First-principles data

Crystal & Symmetry & Case & Functional & Remark & Result \\
\hline
hcp Mn & P63/mmc & (0001) surface, 8.0 Å film & LDA & doubtful & N(E) within ~0.2 eV of EF 0.957 states/eV per atom \\
PdAu4 & C2/m & - & EAM (force field) & - & G_VRH 31.80 GPa; E_Hill 89.86 GPa \\
TaNb & Pm-3m & (110) surface, 13.9 Å film & WC & doubtful: it includes the strain energy of another functional's geometry & surface energy per unit area 2.41 J/m^2 \\
Ti3Ta3Al2C4 & P3m1 & - & r2SCAN & - & N(E) within ~0.4 eV of EF 0.329 states/eV per atom \\
L12 CuNi3 & - & - & MEAM (force field) & - & V/N 11.1 Å^3/atom \\
O4TaTi & Cmmm, No. 65 & - & PBEsol & - & unit-cell edge length a 6.619 Å; unit-cell edge length b 6.748 Å; c-axis length 2.983 Å; mass per unit volume 7.299 g/cc; average nearest-neighbor distance ⟨dNN⟩ 1.997 Å; average distance d_avg from Ta to the 6 nearest atoms 2.012 Å \\
CdO2Zn & P-4m2, No. 115 & Zn_i×, supercell of 32 atoms & SCAN & - & calculated occupied-unoccupied gap 0.000 eV \\
FeB-type zirconium monosilicide (100) & - & 10.4 Å thick film & PBEsol & - & N(E) within ~0.2 eV of EF 0.542 states/eV per atom \\
wurtzite aluminum phosphide (11-20) & - & 9.7 Å thick film & r2SCAN & - & surface energy per unit area 0.95 J/m^2 \\
GeHf2O8Sn & Immm, No. 71 & - & r2SCAN & - & unit-cell edge length a 6.245 Å; unit-cell edge length b 6.646 Å; c-axis length 6.697 Å \\
AlAs2Ga2Sb (11-20) & P3m1, No. 156 & 4.1 Å thick film & r2SCAN & - & conduction band minimum below the vacuum level 3.64 eV \\
Mo2W5 & I4/mmm, No. 139 & - & SevenNet-l3i5 (machine-learned potential) & - & elastic tensor component C44 69.65 GPa; Poisson's ratio (Voigt–Reuss–Hill average) 0.383 \\
CdP8Zn3 & C222, No. 21 & - & PBEsol & - & E_f -0.15 eV/atom \\
CuIrNiRu (110) & Pmm2, No. 25 & 4.4 Å thick film & LDA & doubtful: it includes the strain energy of another functional's geometry & surface energy per unit area 2.84 J/m^2 \\
CdClI3Rb2 & Immm, No. 71 & - & PBEsol & - & mass per unit volume 4.175 g/cc; average nearest-neighbor distance ⟨dNN⟩ 3.044 Å; unit-cell edge length a 5.271 Å; unit-cell edge length b 5.817 Å; c-axis length 18.15 Å; average distance between each Cl atom and its closest neighbour 2.636 Å \\
NbWMo2Se8 & P-6m2 & Bi substituting for Se (site 4 of 4), 1 in 24 & r²SCAN+D3(BJ) & - & unit-cell edge length a 3.349 Å; c-axis length 26.08 Å; mean distance between the dopant and its 3 nearest neighbours 2.861 Å; volume change per atom 1.258 % \\